{"compound": "V_O–F complex near the m-HfO₂(001)/a-SiO₂ interface", "system": "0.8 Å into the monoclinic HfO2 from interface 2", "method": "TASK", "remark": "one site in one model; the same calculation in HSE06 missed its lab check", "(+1/0) charge transition level above the VBM of monoclinic HfO₂ [eV]": 4.89}